Calculated properties

Formula & Space group & System & Theory & Remark & Result \\
\hline
KLaZrTiO$_{6}$ & I$\bar{4}$, tetragonal & +3% equibiaxial strain in (001), other strain components zero & PET-MAD-S 1.6 (machine-learned potential) & - & energy relative to the unstrained cell 25.14 meV/atom; mean in-plane stress, positive in tension 9.759 GPa \\
Pt$_{3}$Fe & P4/mmm, tetragonal & [100] axis strained uniaxially by -0.8% & MEAM (force field) & - & energy relative to the unstrained cell 0.377 meV/atom; uniaxial stress, positive in tension -1.049 GPa \\
KAuS$_{5}$ & Ibam, orthorhombic & [010], [001] shear strain component = +1.2% & PET-OMat-S (machine-learned potential) & - & energy relative to the unstrained cell 0.035 meV/atom; shear stress 0.036 GPa \\
GaAlO3 & R3c & -3% uniaxial strain along [0001] & SevenNet-l3i5 (machine-learned potential) & - & energy relative to the unstrained cell 8.726 meV/atom; uniaxial stress, positive in tension -9.841 GPa \\
D019 trititanium aluminide & - & [0001], [1$\bar{1}$00] shear strain component = +1.2% & DFT-LDA & - & energy relative to the unstrained cell 0.385 meV/atom; shear stress 0.729 GPa \\
ZrTi$_{3}$O$_{8}$ & P1, triclinic & +1% equibiaxial strain in (001), other strain components zero & GGA-PBE & - & energy relative to the unstrained cell 2.094 meV/atom; mean in-plane stress, positive in tension 3.045 GPa \\
AuCuSn2 & P3m1 & -3.6% biaxial strain in the (0001) plane & GGA-PBE & doubtful & energy relative to the unstrained cell 27.06 meV/atom \\
cubic strontium titanium trioxide & Pm$\bar{3}$m, cubic & [001] axis strained uniaxially by -1% & rigid-ion Morse (force field) & - & energy relative to the unstrained cell 0.670 meV/atom; uniaxial stress, positive in tension -1.797 GPa \\
TiAs (titanium monoarsenide) & P6$_{3}$/mmc, hexagonal & [1$\bar{1}$00], [11$\bar{2}$0] shear strain component = +1.5% & PET-MAD-S 1.6 (machine-learned potential) & - & energy relative to the unstrained cell 0.822 meV/atom; shear stress 1.009 GPa \\
Co$_{2}$Ni$_{3}$CuAl$_{6}$ & Cm, monoclinic & [001] axis strained uniaxially by -1.5% & PET-OMat-S (machine-learned potential) & - & energy relative to the unstrained cell 1.741 meV/atom; uniaxial stress, positive in tension -3.115 GPa \\
A15 triniobium aluminide & Pm$\bar{3}$n, cubic & [110] axis strained uniaxially by +1% & PET-OMat-S (machine-learned potential) & - & energy relative to the unstrained cell 0.585 meV/atom; uniaxial stress, positive in tension 0.999 GPa \\
PdTe$_{2}$ (palladium ditelluride) & P$\bar{3}$m1, trigonal & (0001) in-plane biaxial strain of +1% & MACE-MPA-0 (machine-learned potential) & - & energy relative to the unstrained cell 1.550 meV/atom; mean in-plane stress, positive in tension 0.973 GPa \\
rock-salt zirconium(III) nitride & Fm$\bar{3}$m, cubic & [001] axis strained uniaxially by -1.6% & SevenNet-l3i5 (machine-learned potential) & - & energy relative to the unstrained cell 4.332 meV/atom; uniaxial stress, positive in tension -7.263 GPa \\
RuNi3Ge2Si2 & Pm & -3% biaxial strain in the (001) plane & MACE-MPA-0 (machine-learned potential) & - & energy relative to the unstrained cell 17.94 meV/atom; mean in-plane stress, positive in tension -7.457 GPa \\
TiSe (titanium(II) selenide) & P6$_{3}$/mmc, hexagonal & +2.4% equibiaxial strain in (0001), other strain components zero & SevenNet-l3i5 (machine-learned potential) & - & energy relative to the unstrained cell 12.97 meV/atom; mean in-plane stress, positive in tension 4.612 GPa \\
PbTl$_{2}$GeTe$_{2}$ & - & ultrathin sheet, -1.2% uniaxial strain along the shortest lattice vector & GGA-PBEsol & - & energy relative to the unstrained cell 0.733 meV/atom; uniaxial stress, positive in tension -0.625 N/m \\
HfNCl & R-3m & +1% biaxial strain in the (0001) plane & optB88-vdW & - & energy relative to the unstrained cell 2.631 meV/atom; mean in-plane stress, positive in tension 2.453 GPa \\
NbMoPt6 & P-6m2 & -2% uniaxial strain along [0001] & PET-OMat-S (machine-learned potential) & - & energy relative to the unstrained cell 6.266 meV/atom; uniaxial stress, positive in tension -6.404 GPa \\
half-Heusler ZrPdSn & - & (111) in-plane biaxial strain of -0.75% & MACE-MPA-0 (machine-learned potential) & - & energy relative to the unstrained cell 1.526 meV/atom; mean in-plane stress, positive in tension -1.519 GPa \\
inverse perovskite Ba$_{3}$PbO & Pm$\bar{3}$m, cubic & -2.4% equibiaxial strain in (001), other strain components zero & r²SCAN+D3(BJ) & - & energy relative to the unstrained cell 13.34 meV/atom; mean in-plane stress, positive in tension -2.724 GPa \\
WC-type molybdenum mononitride & - & [1$\bar{1}$00] axis strained uniaxially by +2% & PET-MAD-S 1.6 (machine-learned potential) & - & energy relative to the unstrained cell 3.923 meV/atom; uniaxial stress, positive in tension 6.257 GPa \\
chalcopyrite copper indium selenide & - & [001] axis strained uniaxially by -2% & MACE-MPA-0+D3(BJ) (machine-learned potential) & - & energy relative to the unstrained cell 0.886 meV/atom; uniaxial stress, positive in tension -0.564 GPa \\
vacancy-ordered double perovskite cesium chlorostannate & Fm$\bar{3}$m, cubic & (001) in-plane biaxial strain of -1.5% & PET-MAD-S 1.6 (machine-learned potential) & - & energy relative to the unstrained cell 0.952 meV/atom; mean in-plane stress, positive in tension -0.304 GPa \\
In3GaAl2Sb6 & P3m1 & -1.5% biaxial strain in the (11-20) plane, other dimensions held & GGA-PBEsol & - & energy relative to the unstrained cell 5.912 meV/atom; mean in-plane stress, positive in tension -1.805 GPa \\
In$_{8}$Te$_{3}$Se$_{3}$S$_{2}$ & Pm, monoclinic & (001) in-plane biaxial strain of +2% & SevenNet-l3i5+D3(BJ) (machine-learned potential) & - & energy relative to the unstrained cell 4.861 meV/atom; mean in-plane stress, positive in tension 1.220 GPa \\
n = 2 Ruddlesden–Popper Sr$_{3}$Ti$_{2}$O$_{7}$ & - & [110] axis strained uniaxially by -2.4% & rigid-ion Morse (force field) & - & energy relative to the unstrained cell 5.300 meV/atom; uniaxial stress, positive in tension -5.487 GPa \\
alpha-aluminum orthoarsenate & - & [0001] axis strained uniaxially by -1.6% & GGA-PBE & - & energy relative to the unstrained cell 0.915 meV/atom; uniaxial stress, positive in tension -1.169 GPa \\
CuPt$_{7}$ & Fm$\bar{3}$m, cubic & uniaxially strained by +1% along [110], zero transverse strain & GFN1-xTB (tight binding) & - & energy relative to the unstrained cell 1.295 meV/atom; uniaxial stress, positive in tension 1.816 GPa \\
Ga3AlSb4 & Cm & -1.2% biaxial strain in the (001) plane & MACE-MPA-0 (machine-learned potential) & - & energy relative to the unstrained cell 2.246 meV/atom; mean in-plane stress, positive in tension -1.014 GPa \\
PtNi$_{2}$ & Immm, orthorhombic & [100] axis strained uniaxially by -2% & PET-OMat-S (machine-learned potential) & - & energy relative to the unstrained cell 4.088 meV/atom; uniaxial stress, positive in tension -5.457 GPa \\
Ga$_{6}$P$_{5}$As & P3m1, trigonal & (0001) in-plane biaxial strain of -1% & GGA-PBE & - & energy relative to the unstrained cell 2.465 meV/atom; mean in-plane stress, positive in tension -1.861 GPa \\
In8P3As5 & Pm & -1% biaxial strain in the (001) plane & r2SCAN meta-GGA & - & energy relative to the unstrained cell 2.354 meV/atom; mean in-plane stress, positive in tension -1.360 GPa \\